DFT results

With r²SCAN, we obtain for orthorhombic ScCu6Al6 (Immm, orthorhombic) a formation enthalpy of -0.37 eV per atom. With r2SCAN+rVV10, we obtain for hexagonal La3AgSiTe7 (P6_3, hexagonal) a formation enthalpy of -1.26 eV per atom. Calculations on monoclinic Na3CmV2O8 (P2_1/c, monoclinic) with r²SCAN yield a formation enthalpy of -2.69 eV per atom. Calculations on TiPdCu2Zn (P21/m) with r²SCAN yield a formation enthalpy of -0.27 eV per atom. With r²SCAN, we obtain for trigonal Zr10CoBi6 (P-31m, trigonal) a formation enthalpy of -0.43 eV per atom. Calculations on tetragonal K4MgH6 (P4/mnc, tetragonal) with r²SCAN yield a formation enthalpy of -0.27 eV per atom. With r²SCAN, we obtain for monoclinic Ca2Pt2InGe3 (Cm, monoclinic) a formation enthalpy of -0.73 eV per atom. With r²SCAN, we obtain for orthorhombic TaIrZn2 (Pmmn, orthorhombic) a formation enthalpy of -0.34 eV per atom. Calculations on VMo2NiP4 (P-3m1) with r²SCAN yield a formation enthalpy of -0.72 eV per atom. With r²SCAN, we obtain for monoclinic Tb(SO4)F·H2O (P2_1/c, monoclinic) a formation enthalpy of -2.25 eV per atom. With r²SCAN, we obtain for orthorhombic Hf2Rh5Al (Pbam, orthorhombic) a formation enthalpy of -1.01 eV per atom. With r2SCAN+rVV10, we obtain for monoclinic PtTe4Cl (C2/m, monoclinic) a formation enthalpy of -0.32 eV per atom. Calculations on orthorhombic RbC3O3N7 (Pca2_1, orthorhombic) with r²SCAN yield a formation enthalpy of 0.06 eV per atom. Calculations on tetragonal TiTa5W2 (I4/mmm, tetragonal) with r²SCAN yield a formation enthalpy of -0.02 eV per atom. Calculations on Rb2Eu2SbAs (P4mm) with r2SCAN+rVV10 yield a formation enthalpy of -0.94 eV per atom. With r²SCAN, we obtain for Rb6Zn2O5 (C2/m) a formation enthalpy of -1.36 eV per atom. Calculations on orthorhombic AuSb (Cmcm, orthorhombic) with r2SCAN+rVV10 yield a formation enthalpy of 0.02 eV per atom. Calculations on orthorhombic WNiRhPt3 (Cmcm, orthorhombic) with r²SCAN yield a formation enthalpy of -0.15 eV per atom. With r2SCAN+U, we obtain for trigonal BaFe2(PO4)2 (P3_121, trigonal) a formation enthalpy of -2.50 eV per atom. Calculations on tetragonal InCrAsO6 (P4_2nm, tetragonal) with r2SCAN+U yield a formation enthalpy of -1.70 eV per atom. Calculations on monoclinic CaAl3AmO7 (P2_1, monoclinic) with r²SCAN yield a formation enthalpy of -3.30 eV per atom. Calculations on Zr4Os2N (Fd-3m) with r²SCAN yield a formation enthalpy of -0.92 eV per atom. With r²SCAN, we obtain for trigonal LiAcPt2Sn2 (P-3m1, trigonal) a formation enthalpy of -0.92 eV per atom. Calculations on TlCuGaF6 (C2) with r²SCAN yield a formation enthalpy of -2.34 eV per atom.